DFT results

Compound & Space group & System & Method & Result \\
\hline
Ti$_4$S$_4$Te$_3$Se & - & 2D slab, +1.2% biaxial strain in its plane & DFT-LDA & ΔE vs. the undeformed cell 2.387 meV/atom; mean in-plane stress (σ$_{xx}$ + σ$_{yy}$)/2 (negative in compression) 0.718 N/m \\
Ru$_5$Pt$_3$ & P-6m2 & +0.8% biaxial strain in the (0001) plane & GGA-PBEsol & atomic volume 14.1 Å³ per atom \\
SnSiO4 & C2 & +1% uniaxial strain along [001] & MACE-MPA-0 (machine-learned potential) & atomic volume 18.9 Å³ per atom \\
LiAlSn$_2$O$_6$ & P4/mmm & - & GGA-PBE & atomic volume 12.8 Å³ per atom \\